CaAl$_{2}$Si$_{2}$O$_{8}$ (space group P2$_{1}$, monoclinic), negative charge carriers (e⁻); HSE06 + spin-orbit coupling; Seebeck coefficient at 300 K (doping 1e+18 per cm³) -404 μV/K; Seebeck coefficient at 300 K (doping 1e+19 per cm³) -214 μV/K; Seebeck coefficient at 300 K (doping 1e+20 per cm³) -68 μV/K